At the PBEsol ΔSCF on r²SCAN+rVV10 geometries level, a surface Ta atom (bonded to 5 N, and to C of the adsorbate; 0.5 Å below the adsorbate-free surface's top heavy atom) beside intact adsorbed acetone on bare cubic TaN(100), distorted (coverage 0.65 per nm²) (remark: its lab check passed, but had no case like this; the thin slab distorts; the surface is metastable, as it has a lower form; the slab is probably too thin, so it may be 0.4 eV off) shows a core-level Ta 4f7/2 binding-energy shift (relative to the substrate's own line) of -0.52 eV.
According to PBEsol ΔSCF on r²SCAN+rVV10 geometries, a Ta atom (bonded to 5 N, and to F of the surface) of intact adsorbed Ta(NMe2)5 on Si(100)-(2×1), with one F on each dimer atom (coverage 0.85 per nm²) (remark: not checked against measurements; at best metastable, as a reacted form is lower; less sure for a transition metal in a compound) has a core-level Ta 4f7/2 binding-energy shift (relative to Ta bonded to 5 N in gaseous Ta(NMe2)5) of 1.38 eV.